DFT results

Within r²SCAN, AgCo4WNb2 (Pmmm) (+1.5% uniaxial strain along [100]) is found to have a DOS within ~0.2 eV of EF of 0.841 states/eV per atom, a ΔE vs. the undeformed cell of 1.395 meV per atom and a σ (uniaxial, tension positive) of 2.420 GPa.